Calculated properties

## SrCaMgTeO6 in Cm
DFT-HSE06 results
remark: doubtful: it includes the strain energy of another functional's geometry
energy of mixing from Sr2MgTeO6 and Ca2MgTeO6 in the C2/m structure: 9.185 meV/atom